First-principles data

r2SCAN run on 4H-carborundum (space group P63mc, no. 186), nearest-neighbor O_{C}–Sc_{Si} pair, at the h site of C and the k site of Si, spin moment 0 μB in charge state +1 and 1 μB in charge state 0 (remark: from an extrapolated curve; such barriers missed their lab check, and real ones can be far lower) finished: classical electron-capture energy barrier from the crossing of the configuration-coordinate curves, initial charge +1 = 0.04 eV, Marcus electron-capture barrier, q = +1 = 0.04 eV, Eb (Marcus), hole capture, q = 0 = 0.34 eV
DD-r2SCAN run on β-trisilicon tetranitride, nearest-neighbor B_{Si}–O_{N} pair, 3-coordinate N site, mean N–Si bond length 1.74 Å, spin-only moments 1 μB (charge -1) and 0 μB (charge -2), charge -1 in a higher-lying local minimum (remark: one charge is never the lowest (negative U); the pair isn't bound at some charges; such barriers missed their lab check, and real ones can be far lower) finished: classical electron-capture energy barrier from the crossing of the configuration-coordinate curves, initial charge -1 = 0.03 eV, Marcus electron-capture barrier, q = -1 = 0.02 eV, Eb (Marcus), hole capture, q = -2 = 1.25 eV
HISS run on diamond cubic elemental silicon, pair made of substitutional Au and interstitial vanadium, total spin moment of 2 μB in the 0 charge state and 3 μB in the -1 charge state (remark: such barriers missed their lab check, and real ones can be far lower) finished: classical electron-capture energy barrier from the crossing of the configuration-coordinate curves, initial charge 0 = 0.35 eV, Marcus electron-capture barrier, q = 0 = 0.27 eV, Eb (Marcus), hole capture, q = -1 = 0.97 eV
DD-r2SCAN run on hafnium zirconate (space group Pc, no. 7), O_{i}, total spin moment of 0 μB in the 0 charge state and 1 μB in the -1 charge state (remark: a lower electronic state was found; one charge is never the lowest (negative U); the host also self-traps holes; such barriers missed their lab check, and real ones can be far lower) finished: classical hole trapping barrier from configuration-coordinate potential energy curves, defect charge -1 before capture = 0.01 eV
HISS run on β-gallium sesquioxide, nearest-neighbor F_{O}–V_{Ga} pair, with the Ga site 4-coordinated by O (⟨d⟩ = 1.84 Å) and the O site 3-coordinated by Ga (⟨d⟩ = 1.91 Å), net spin moment 1 μ_B at q = -1, 0 μ_B at q = -2, q = -2 metastable (remark: the host also self-traps holes; from an extrapolated curve; such barriers missed their lab check, and real ones can be far lower) finished: classical hole trapping barrier from configuration-coordinate potential energy curves, defect charge -2 before capture = 0.48 eV
r2SCAN run on monoclinic hafnium(IV) oxide (space group P21/c, no. 14), nearest-neighbor C_{O}–Sn_{Hf} pair, O site surrounded by 3 Hf atoms averaging 2.08 Å away, m_tot(q = +1) = 1 μB, m_tot(q = 0) = 2 μB (remark: one charge is never the lowest (negative U); the spin is unsure; one vibration describes it poorly; the host also self-traps holes; such barriers missed their lab check, and real ones can be far lower) finished: classical hole trapping barrier from configuration-coordinate potential energy curves, defect charge 0 before capture = 0.00 eV
r2SCAN run on alpha-aluminum(III) oxide (space group R-3c, no. 167), W_{i}, total spin moment of 1 μB in the +1 charge state and 0 μB in the 0 charge state (remark: the carrier changes its orbital on the way; such barriers missed their lab check, and real ones can be far lower) finished: classical electron-capture energy barrier from the crossing of the configuration-coordinate curves, initial charge +1 = 0.10 eV, Marcus electron-capture barrier, q = +1 = 0.09 eV
DD-r2SCAN run on wurtzite gallium mononitride (space group P63mc, no. 186), nearest-neighbor Ca_{Ga}–P_{N} pair, overall spin moment 0 μB when the defect charge is +1, 1 μB when it is 0, metastable arrangement when it is +1 (remark: it has rearranged away from the named sites; one vibration describes it poorly; such barriers missed their lab check, and real ones can be far lower) finished: classical electron-capture energy barrier from the crossing of the configuration-coordinate curves, initial charge +1 = 0.00 eV
r2SCAN run on α-quartz SiO2 (space group P3221), C on O's site next to interstitial Cu, net spin 0 μB at charge +3 and 1 μB at charge +2, in a metastable form at charge +2 (remark: the same atoms are lower as another defect; a lower electronic state was found; the pair isn't bound at some charges; an unsure charge correction; one vibration describes it poorly; such barriers missed their lab check, and real ones can be far lower) finished: classical hole trapping barrier from configuration-coordinate potential energy curves, defect charge +2 before capture = 0.20 eV, Eb (Marcus), hole capture, q = +2 = 0.15 eV
r2SCAN run on bixbyite diindium trioxide, nearest-neighbor Ga_{In}–V_{In} pair, In sites with 6 O ligands, mean bond length 2.19 Å, and 6 O ligands, mean bond length 2.19 Å, net spin moment 0 μB when the charge is -1 and 1 μB when it is -2, metastable geometry at charge -1 (remark: a lower electronic state was found; one charge is never the lowest (negative U); one vibration describes it poorly; the host also self-traps holes; such barriers missed their lab check, and real ones can be far lower) finished: classical hole trapping barrier from configuration-coordinate potential energy curves, defect charge -2 before capture = 0.00 eV
HISS run on cubic yttrium sesquioxide (space group Ia-3, no. 206), V_{Y}, Y site surrounded by 6 O atoms averaging 2.28 Å away, m_tot(q = -2) = 1 μB, m_tot(q = -3) = 0 μB (remark: one charge is never the lowest (negative U); the host also self-traps holes; from an extrapolated curve; such barriers missed their lab check, and real ones can be far lower) finished: classical hole trapping barrier from configuration-coordinate potential energy curves, defect charge -3 before capture = 0.14 eV
r2SCAN run on wurtzite aluminium nitride (space group P63mc, no. 186), Sb_{N}, total spin moment of 0 μB in the +6 charge state and 1 μB in the +5 charge state (remark: one charge is never the lowest (negative U); an unsure charge correction; such barriers missed their lab check, and real ones can be far lower) finished: classical hole trapping barrier from configuration-coordinate potential energy curves, defect charge +5 before capture = 0.18 eV, Eb (Marcus), hole capture, q = +5 = 0.18 eV